Formula	System	Functional	Remark	Solute segregation energy from its most stable site in bulk Ru to the most favourable segregation site (negative for exothermic segregation) [eV]
intergranular Ag in hcp Ru (Σ7 (0001) twist boundary)	0.75 solute atoms per nm²	r2SCAN	this method missed its lab check	-0.76